{"formula": "the reaction BHF* → BH* + F* on Mo(321)", "xc": "harmonic transition-state theory on r2SCAN+rVV10//rev-vdW-DF2", "remark": "the same calculation in rev-vdW-DF2 missed its lab check on barriers", "log10 of the forward rate constant in s⁻¹ (200 °C)": 9.4, "log10 of the forward rate constant in s⁻¹ (300 °C)": 10.0, "log10 of the forward rate constant in s⁻¹ (400 °C)": 10.5, "log10 of the backward rate constant in s⁻¹ (300 °C, per site at unit coverages)": 1.7}
{"formula": "metal–ligand bond scission on Ir(111) (Ir(cyclo[C(CH2)CHCHCHCH])(cod)* → Ir(cod)* + cyclo[C(CH2)CHCHCHCH]*)", "case": "cod: 1,5-cyclooctadiene", "xc": "harmonic transition-state theory on optB88-vdW//rev-vdW-DF2", "remark": "the same calculation in rev-vdW-DF2 missed its lab check on barriers", "log10 of the forward rate constant in s⁻¹ (200 °C)": 9.4, "log10 of the forward rate constant in s⁻¹ (300 °C)": 10.2, "log10 of the forward rate constant in s⁻¹ (400 °C)": 10.7, "log10 of the backward rate constant in s⁻¹ (300 °C, per site at unit coverages)": 4.6}